DFT results

compound; space group; theory; incompressibility [GPa]
cubic HfPdCuIn; F-43m; PET-OMAD-S (machine-learned potential); 138
tetragonal ordered Mg3In0.5Al0.5; P4/mmm; HSE06; 43
orthorhombic CoPdZrSi2; F222; PET-OMat-S (machine-learned potential); 166
orthorhombic CaScNi2Al4; Amm2; PET-OMat-S (machine-learned potential); 82